First-principles data

zinc-blende BP, Sn-for-B substitution (Sn_B), defect charge +1, carrier-phonon scattering not included; HSE06 (partly with r2SCAN force constants) + T-matrix and Boltzmann transport (remark: the same calculation in r2SCAN missed its lab check on dopants that give free carriers; from a small supercell, whose images affect the defect strongly); lattice thermal conductivity at room temperature for a defect concentration of 1 × 10¹⁷ cm⁻³ 528 W m⁻¹ K⁻¹; lattice thermal conductivity at room temperature for a defect concentration of 1 × 10¹⁸ cm⁻³ 485 W m⁻¹ K⁻¹; k_L (300 K, defect conc. 1e19 cm⁻³) 353 W m⁻¹ K⁻¹; κ_ph (T = 300 K, N_def = 1 × 10²⁰ cm⁻³) 151 W m⁻¹ K⁻¹; lattice thermal conductivity κ_L (300 K, 1e21 defects/cm³) 42.7 W m⁻¹ K⁻¹
pristine Co(0001), bis(cyclopentadienyl)cobalt adsorbed on a full inhibitor layer of aniline (bound by aniline → C6H6N* + ½ H2; 2.0 per nm²), less one molecule per cell,, lateral cell area: 1.47 nm²; optB88-vdW//r2SCAN+rVV10 (remark: not checked against measurements); molecular adsorption energy (negative if bound) -1.18 eV
gaseous PbCl3; PBE0-D3(BJ); Pb-Cl bond length (central atom to ligand) 2.444 angstrom; intrinsic atomic orbital charge on the central Pb 0.96 e; net Bader charge on the Pb center 1.38 e
bimolecular gas-phase O-transfer step from WOCl4 + CO to WCl4 + CO2; CCSD(T)//ωB97X-D3(BJ) (remark: the same calculation in ωB97M-V missed its lab check on activation energies; part of the path wasn't followed, so the barrier may be higher; a far lower saddle may exist; strong spin-orbit coupling is left out; its basis overbinds saddles with such heavy atoms, so the barrier is probably too low); Δ‡H at 298 K (singlet PES, referenced to separated reactants) 170.3 kJ mol⁻¹
NO adsorbed on Si-terminated Mo5Si3(110); r2SCAN+rVV10//rev-vdW-DF2 (remark: the same calculation in rev-vdW-DF2 missed its lab check on binding energies); harmonic Gibbs free energy of adsorption at 10 Pa and 200 °C -1.60 eV; harmonic Gibbs free energy of adsorption at 10 Pa and 300 °C -1.33 eV; harmonic Gibbs free energy of adsorption at 10 Pa and 400 °C -1.07 eV
the asymmetric 69° grain boundary (-7 -1 -4)/(-1 -2 3) in θ-CuAl2; r2SCAN meta-GGA (remark: a lower structure may exist); maximum interstitial hole radius, hole centre to nearest atom centre 2.07 angstrom
Si (Fd-3m) with Ga on 1.56% of the Si sites (7.7×10²⁰ cm⁻³), periodic array of neutral dopants, at the undoped r2SCAN lattice, no spin-orbit coupling; TASK on r2SCAN geometries (remark: not checked against measurements); ratio of free-hole concentration to dopant concentration 1
fragmentation of adsorbed MoO(OH)Cl2 into MoOCl2 and OH adspecies on Si-terminated Mo3Si(110); RPBE//rev-vdW-DF2 (remark: this method puts whole depositions too far uphill); surface reaction energy ΔE, each adsorbate in its own cell -0.22 eV
gas-phase protolysis MoH2Cp2 + N2H4 → MoH(NH2NH)Cp2 + H2; transition-state theory with Eckart tunneling on ωB97M-V//ωB97X-D3(BJ) (remark: this method missed its lab check on rates; one step's saddle wasn't found in DFT); common logarithm of the limiting high-pressure reaction probability per collision at 100 °C -41.8; common logarithm of the limiting high-pressure reaction probability per collision at 200 °C -34.0; common logarithm of the limiting high-pressure reaction probability per collision at 300 °C -29.0; common logarithm of the limiting high-pressure reaction probability per collision at 400 °C -25.4
aqueous reaction H2O2 + H8OSi4 (SMILES O[SiH]1[SiH2][SiH2][SiH2]1) → H2O + H8O2Si4 (SMILES O[SiH]1O[SiH2][SiH2][SiH2]1), purely implicit solvation in pure water, undissociated molecules at 1 M; LC-ωPBE-D3(BJ)/SMD//B3LYP-D4 (remark: checked against only a few measurements); Gibbs free energy of reaction at 25 °C -543.1 kJ mol⁻¹
NH3/C49-TiSi2(021) (Si-terminated, a < c < b); rev-vdW-DF2 (remark: this method missed its lab check on binding energies); harmonic Gibbs free energy of adsorption at 10 Pa and 200 °C 0.44 eV; harmonic Gibbs free energy of adsorption at 10 Pa and 300 °C 0.67 eV; harmonic Gibbs free energy of adsorption at 10 Pa and 400 °C 0.90 eV
single W adatom on Ta(110) with Si in a quarter of its top layer; transition-state theory on r2SCAN+rVV10 (remark: not checked against measurements; a lower route may have been missed; the adatom is metastable, as it's lower once it enters or rearranges the surface; the added element's arrangement is assumed); jump rate per path along the easiest diffusion direction at 25 °C 1.2e-20 s⁻¹; jump rate per path along the easiest diffusion direction at 100 °C 4.1e-14 s⁻¹; jump rate per path along the easiest diffusion direction at 250 °C 1.2e-06 s⁻¹; jump rate per path along the easiest diffusion direction at 400 °C 0.016 s⁻¹
amorphous multicomponent oxide with In, Ga and Zn cations in a mole ratio of 2:1:1, O atom (neighbours Ga at 1.86 Å (which has 5 O), Zn at 1.87 Å (4 O), In at 2.05 Å (5 O); 2.51 Å from the defect) at an O vacancy (charge +2; the missing O was bonded to 2 In and 2 Zn; nearest metals Zn at 2.2 Å, Zn at 2.4 Å, In at 2.5 Å, In at 2.7 Å and Ga at 2.9 Å); HSE06 on r2SCAN geometries (remark: such values missed their lab check; a learned potential made the glass; includes a lasting rearrangement of the glass); NQCC C_Q for ¹⁷O 3.84 MHz; EFG asymmetry parameter η 0.08
amorphous multicomponent oxide with In, Ga and Zn cations in a mole ratio of 1:3:2, Zn atom (bonded to 4 O; 3.34 Å from the defect) at interstitial H (charge +1; as a hydroxyl; nearest metals Zn at 2.4 Å, In at 2.5 Å, In at 2.8 Å, Ga at 2.9 Å and Zn at 2.9 Å); LAK on r2SCAN geometries (remark: such values missed their lab check; a learned potential made the glass); ⁶⁷Zn quadrupole coupling constant (C_Q) 16.9 MHz
bare AlN (10-10) substrate, O atom (bonded to C, and to Al of the surface) of intact adsorbed acetylacetone (enol), surface coverage 1.08 nm⁻²; HSE06 ΔSCF on r2SCAN+rVV10 geometries (remark: not checked against measurements; at best metastable, as a reacted form is lower); ΔE_B(O 1s) vs. C-bound O in Hacac(g) -0.93 eV
bare W(110), reaction HfCp(NMe2)3 → C11H22HfN3* + H* (by C-H scission; HfCp(NMe2)3 = (cyclopentadienyl)tris(dimethylamido)hafnium) at a full inhibitor layer of aniline (bound by aniline → C6H6N* + ½ H2; 2.0 per nm²), less one molecule per cell,, 1.48 nm² cell; rev-vdW-DF2//r2SCAN+rVV10 (remark: not checked against measurements); reaction energy before product desorption, relative to the separated reactants -3.35 eV
substitutional defect Ba_Mo in an unsupported 2H-MoS2 sheet one monolayer thick; r2SCAN+rVV10 + spin-orbit coupling (remark: such values missed their lab check); (2-/-) level relative to the valence band maximum 1.97 eV; (2-/-) level's depth below the conduction band minimum -0.24 eV; CTL (-1/-2) w.r.t. vacuum -4.16 eV
fluorinated α-Al2O3(0001) with 15.3×10¹⁴ F/cm², ligand transfer F* + HBr → Br* + HF, which hands Br to a top Al atom (originally bonded to 3 O and 3 F), lateral cell area of 1.37 nm²; ωB97M-V//r2SCAN+rVV10 (remark: not checked against measurements); reactant adsorption energy before reaction (negative means binding) -0.15 eV; overall reaction energy, separated reactants to separated products 1.33 eV; E(adsorbed products) − E(separated reactants) 1.22 eV; energy of the desorbed gaseous product relative to its adsorbed state 0.12 eV
gallium zinc oxide (amorphous, 1 Ga per 1 Zn), O atom (bonded to 2 Ga and 1 Zn; 3.20 Å from the defect) at interstitial H (charge -1; as H on metal; nearest metals Zn at 1.7 Å, Zn at 1.9 Å, Zn at 2.3 Å, Zn at 2.8 Å and Zn at 3.0 Å); HSE06 on r2SCAN geometries (remark: such values missed their lab check; a learned potential made the glass; usually not the lowest form at this charge; includes a lasting rearrangement of the glass; the sign means little, as η is near 1); NQCC C_Q for ¹⁷O 4.92 MHz
amorphous In-Ga oxide (In:Ga = 3:1), O atom (bonded to 3 In; 3.17 Å from the defect) at an O vacancy (charge 0; the missing O was bonded to 3 In and 1 Ga; nearest metals Ga at 1.5 Å, In at 1.8 Å, In at 2.4 Å, In at 3.3 Å and Ga at 3.3 Å); r2SCAN meta-GGA (remark: not checked against measurements; a learned potential made the glass; with the core hole its sign may differ); initial-state ΔBE(O 1s) vs. the O mean in the defect-free film -0.45 eV; defect-induced initial-state shift in the O 1s binding energy of the same atom -0.53 eV
cobalt cluster (n = 2) on a monolayer MoSe2 support, most stable structure that is 3D or stands on the surface; r2SCAN+rVV10; r_min(Co-Co) within the cluster 2.18 angstrom; minimum distance to surface Se atoms 2.31 angstrom; Q_Bader of the cluster 0.29 e; cluster net spin magnetic moment from Hirshfeld analysis 4.1 Bohr magnetons; energy to detach the cluster from the support with its shape held frozen (positive if bound) 2.14 eV
a free-standing (011) film of 8 cation layers cut from polar orthorhombic (Pca21) Hf0.5Zr0.5O2, polar axis c, Hf and Zr in alternate planes, at +1.5% biaxial strain, with 1 × (OH⁻ added on the positive face and H⁺ added on the negative face) per 39 Å² cell; r2SCAN+rVV10 (remark: not checked against measurements); bulk-referenced out-of-plane strain between cation planes 7 and 8 (labeled from the face with positive bound polarization charge) -11.8 %
β-Si3N4, Ir-for-Si substitution (Ir_Si), total spin moment of 1 μB in the -2 charge state and 0 μB in the -3 charge state, with a metastable structure in the -2 charge state; r2SCAN + one-dimensional multiphonon theory with HSE06 coupling (remark: the spin is unsure; one vibration describes it poorly; the repulsion is overstated; depends on where the coupling is taken; such values missed their lab check badly, and real capture can be far faster); electron capture cross section by direct multiphonon emission at room temperature for the defect in charge state -2 1.4e-19 cm²
(-111)-oriented β-ZrF4 surface, reaction Zr(CO)2* + 4 F* → Zr vacancy + ZrF4(CO)2(g) at a top Zr atom (originally bonded to 6 F), lateral cell area of 1.80 nm²; rev-vdW-DF2//r2SCAN+rVV10 (remark: not checked against measurements; a state may be metastable); energy to desorb the etch product 1.72 eV